crystal & symmetry & theory & remark & lowest optical phonon at the zone centre (negative if imaginary) [cm⁻¹] \\
\hline
BaSr$_3$Pd & I4mm & WC & - & 51.51 \\
Ni$_5$Cu$_4$Ge$_2$Sb & P3m1 & MACE-MPA-0 (machine-learned potential) & doubtful: the cells may differ in a second way, such as a distortion that only some of them made, so their differences needn't come from the stated change & 43.29 \\